First-principles data

Compound  System  Functional  Remark  Isotropic HFCC of ²⁹Si [MHz]  ²⁹Si anisotropic hyperfine parameter b (with A∥ = a + 2b) [MHz]
Si  Sn_Si-H_i complex, charge 0, spin 1/2, about C3v symmetry, nucleus: Si with 4 Si at 2.35 to 2.36 Å, 6.02 Å from the atom with the most spin, mean of 3 alike  r²SCAN on HSE06 geometries  this charge is never the stable one; sensitive to the k-mesh; rough, as it's sensitive to the k-mesh; the isotropic part lacks core polarization  -7.29  -1.59